Calculated properties

compound	space group	case	method	remark	result	experiment
trigonal Ti₂V₄W₃	P3̄m1	(101̄0)-oriented surface, 11.3 Å film	HSEsol	-	calculated band gap 0.00 eV	-
rhombohedral carborundum (SiC)	R3m	freestanding sheet, 2 layers	HSE06	-	calculated smallest direct gap 2.994 eV; hole mass (harmonic mean over directions) 1.222 m_e	bulk SiC (cubic, F-43m): smallest direct gap 6.0 eV (300 K)
hexagonal niobium(IV) telluride (NbTe₂)	P6₃/mmc	freestanding sheet, 3 layers	LDA	-	work function 4.84 eV	-
InAlO3	R3c	(11-20) surface, 10.3 Å film	SevenNet-l3i5 (machine-learned potential)	-	surface energy 1.19 J/m²	-
Mn3PtNi4	Cmmm	-	r²SCAN	-	bulk modulus 173 GPa	-
Cs2RhF4Cl2	I4/mmm	-	PBEsol+DMFT	-	calculated band gap 0.57 eV	-
Ruddlesden–Popper Sr₃Ti₂O₇	I4/mmm	Bi_Ti defect, 1 in 8	r2SCAN+D3(BJ)-ATM	doubtful: the moment doesn't fit the electron count, so bands are partly filled on this k-mesh	net spin moment of the cell 0.778 μB; largest spin moment on one atom 0.145 μB	-
tetragonal VCo₅Zn₂	I4/mmm	neutral v_Co defect (next to 6 Co, 2 V and 4 Zn), 32-atom cell	r²SCAN	doubtful	density of states within about 0.4 eV of the Fermi level 0.654 states/eV per atom; spin polarisation near the Fermi level -59.53 %; net spin moment of the cell 20.72 μB; largest spin moment on one atom 1.609 μB	-